Calculated properties

perovskite-type ScRh3B, Ti at the Sc position (Ti_{Sc}), dopant: Ti, 25%
functional: GGA-PBE
lattice constant a: 4.106 Å
mean distance from the doped site to its 12 nearest neighbours: 2.855 Å
change in volume per atom: -0.924 %

ordered Ge0.125Si0.875 [P-43m, #215], neutral Si self-interstitial (Si_{i}), supercell size: 32 atoms
functional: GGA-PBEsol
remark: doubtful
net spin moment of the cell: 0.111 μB
largest spin moment on one atom: 0.011 μB

GeSi2 [C2/m, #12], neutral vacant Si site (Va_{Si}) (site 2 of 4), supercell size: 36 atoms
functional: GGA-PBE
mean outward shift of the defect site's first shell of neighbours: -0.221 Å
largest shift of a host atom: 0.294 Å

fcc In(001) surface, 16.4 Å thin film
functional: PET-MAD-S 1.6 (machine-learned potential)
surface energy: 0.38 J/m²
lab value: In (phase not stated): mean surface energy 0.674 J/m² (high temperature, printed temperature unit doubtful)

Y2Sc2InN5 [C2/m]
functional: optB88-vdW
calculated widest gap near the Fermi level: 0.794 eV
calculated gap between filled and empty levels: 0.794 eV

ordered PtS1.4Se0.6 [P3m1, #156], Fe at the Pt position (Fe_{Pt}) (site 1 of 5), dopant: Fe, 20%
functional: LDA (VWN)
density of states within about 0.4 eV of the Fermi level: 0.362 states/eV per atom
spin polarisation near the Fermi level: -40.43 %
net spin moment of the cell: 1.408 μB
largest spin moment on one atom: 1.363 μB

ordered Ta0.5Nb0.5P [Imm2, #44]
functional: GGA-PBEsol
volume: 15.5 Å³ per atom

ordered Hg0.5Zn0.5S0.5Se0.5(11-20) surface [R3m, #160], 12.2 Å thin film
functional: GGA-PBEsol
ionization potential: 5.64 eV

PtPd2Ni3Si3(010) surface [Amm2, #38], 21.3 Å thin film
functional: r²SCAN
remark: doubtful: it includes the strain energy of another functional's geometry
surface energy: 1.82 J/m²

Sr3P4(010) surface [Fdd2, #43], 8.6 Å thin film
functional: GGA-PBEsol
electron affinity: 2.23 eV

Si2CGe(11-20) surface [P3m1, #156], 8.7 Å thin film
functional: GGA-PBE
surface energy: 0.23 J/m²

cubic Na3SbS4(001) surface, 7.1 Å thin film
functional: PET-OMAD-S+D3(BJ) (machine-learned potential)
surface energy: 0.49 J/m²

ordered PbSe0.2Te0.8(110) surface [I4/mmm, #139], 6.4 Å thin film
functional: GGA-PBEsol
ionization potential: 4.43 eV

ordered Al0.5In0.5P0.5Sb0.5 [Cm, #8]
functional: GGA-PBEsol
mean electron mass: 0.06 electron masses

NiCu4 [C2/m], (001) surface, 5.4 Å film
functional: GGA-PBE
surface energy: 1.53 J/m²

h-TiAl2(100) surface, 11.8 Å thin film
functional: PET-OMat-S (machine-learned potential)
surface energy: 1.71 J/m²

vaesite (NiS2), (001)-oriented surface, 8.3 Å thin film
functional: GGA-PBE
density of states within about 0.2 eV of the Fermi level: 0.673 states/eV per atom

monoclinic Ga2O3(100) surface, 11.9 Å thin film
functional: HSE06@PBE
ionization potential: 8.39 eV

GeBiSbTe4 [R3m, #160]
functional: LDA
calculated widest gap near the Fermi level: 0.242 eV
calculated gap between filled and empty levels: 0.242 eV
lab value: GeBiSbTe4 (trigonal, R-3m): band gap 0.2 eV

BaAl4(100) surface [I4/mmm, #139], 13.7 Å thin film
functional: r²SCAN
remark: doubtful: it includes the strain energy of another functional's geometry
surface energy: 0.82 J/m²

PdTa2S4Se2 [C2/m, #12]
functional: PBE+D3(BJ)
volume: 19.5 Å³ per atom

ordered Ni3Ge0.5Si0.5 [P4/mmm, #123], neutral vacant Ge site (Va_{Ge}), supercell size: 32 atoms
functional: GGA-PBE
remark: doubtful
density of states within about 0.4 eV of the Fermi level: 0.788 states/eV per atom
spin polarisation near the Fermi level: -20.23 %

KO3Cl phase II(11-20) surface, 8.6 Å thin film
functional: GGA-PBE
remark: doubtful: it includes the strain energy of another functional's geometry
surface energy: 0.09 J/m²

NbMoS2Se2 [P-6m2, #187], Sb at the Mo position (Sb_{Mo}), 1 in every 4 substituted
functional: LDA
remark: doubtful
density of states within about 0.4 eV of the Fermi level: 0.563 states/eV per atom